First-principles data

## Ti2WB2C2 [P-6m2], (10-13) surface
r2SCAN results
surface energy γ: 2.54 J/m²

## (22-1) BeSnAsP surface [Cc]
r2SCAN results
remark: may be polar
surface energy γ: 1.02 J/m²